DFT results

compound & space group & method & result \\
\hline
B4CuEr2O10 & No. 14 & DFT-r2SCAN & m$_{e}$* at 17° from [101] 11 m₀; electron m* (∥ b) 22 m₀; m$_{e}$* at 20° from [10$\bar{1}$] 26 m₀ \\
Li$_{3}$Sr$_{2}$NbN$_{4}$ & Pnnm & DFT-r2SCAN & m$_{e}$*[100] 0.67 m₀; effective electron mass in the c direction 0.77 m₀; electron m* (∥ b) 1.4 m₀ \\
Rb$_{3}$PaU$_{2}$O$_{9}$ & P$\bar{3}$m1 & DFT-r2SCAN & m$_{n}$* parallel to the (001) plane 5.3 m₀; effective electron mass in the c direction 6.6 m₀ \\
Y$_{3}$TaO$_{7}$ & P1 & DFT-r2SCAN & m$_{e}$* at 5° from b 2.9 m₀; m$_{n}$* at 27° to the bc-plane normal 18 m₀; m$_{e}$* at 23° from [101] 25 m₀ \\